Compound  Theory  Quantum tunnelling correction factor at 100 °C from the Eckart model for the highest transition state  Quantum tunnelling correction factor at 200 °C from the Eckart model for the highest transition state  Quantum tunnelling correction factor at 300 °C from the Eckart model for the highest transition state  Quantum tunnelling correction factor at 400 °C from the Eckart model for the highest transition state
the gas-phase ligand exchange SiH2Cl2 + Al(CH3)3 → SiH2ClCH3 + Al(CH3)2Cl  ωB97M-V//ωB97X-D3(BJ)  1  1  1  1